Task: estimate the PBEsol result for NaAsS2 (P21/c).
Answer: cell length a 5.817 Å, b lattice parameter 11.362 Å, unit-cell edge length c 5.507 Å and lattice angle β 91.21 °